First-principles data

As on In's site near the interface of HfO2 on In-terminated InAs(001), 0.9 Å into the InAs from interface 2, the lower cation-terminated (001) face of InAs against HfO2, at a site bonded to 2 As + 2 O
functional: TASK
remark: one site in one model; the same calculation in HSE06 missed its lab check
energy of the +2/0 transition level relative to the valence-band edge of InAs: 0.50 eV